magnesia (MgO) (Fm-3m), Ti_Mg-H_i pair, charge 0, spin 1/2, about Cs symmetry, nucleus: Mg with 1 H at 1.84 Å and 6 O at 2.09 to 2.26 Å, 2.87 Å from the atom with the most spin, mean of 2 alike by r²SCAN on HSE06 geometries (remark: the isotropic part lacks core polarization) → ²⁵Mg isotropic hyperfine coupling constant 0.51 MHz, anisotropic ²⁵Mg hyperfine coupling constant b (A∥ = a + 2b) -0.25 MHz